Calculated properties

r²SCAN run on monoclinic Mg4CrS5 (space group Cc) (remark: the magnetic order is undecided) finished: largest atomic magnetic moment = 3.49 μB, volume magnetization μ0M = 0.27 T, energy of the lowest non-ferromagnetic order relative to the ferromagnetic state = 0.0 meV per magnetic atom
r2SCAN+U run on monoclinic Na4CaFe3(PO4)4 (space group P2/m) (remark: the magnetic order is undecided) finished: largest atomic magnetic moment = 3.47 μB, volume magnetization μ0M = 0.15 T, energy of the lowest non-ferromagnetic order relative to the ferromagnetic state = -2 meV per magnetic atom
r2SCAN+U run on orthorhombic Mo2O5 (space group Cmm2) finished: largest atomic magnetic moment = 0.40 μB, volume magnetization μ0M = 0.00 T, energy of the lowest non-ferromagnetic order relative to the ferromagnetic state = -125 meV per magnetic atom
r²SCAN run on hexagonal Fe7Ga3As (space group P6_3/mmc) finished: largest atomic magnetic moment = 2.81 μB, volume magnetization μ0M = 1.47 T, absolute value of the spin polarization at EF = 26 %, energy of the lowest non-ferromagnetic order relative to the ferromagnetic state = 19 meV per magnetic atom